According to PBEsol, tetragonal O2Si (space group P42/mnm, #136) (rutile-type, [001] uniaxial tension, all other stress components relaxed) (remark: not checked against measurements; in r2SCAN an instability sets in before the peak) has an ε_eng at peak tensile stress of 25 %.

At the r²SCAN level, cubic CdSe (space group F-43m, #216) (stretched along [100], otherwise unconstrained) (remark: not checked against measurements; in r2SCAN an instability sets in before the peak) shows an ε_eng at peak tensile stress of 47.5 %.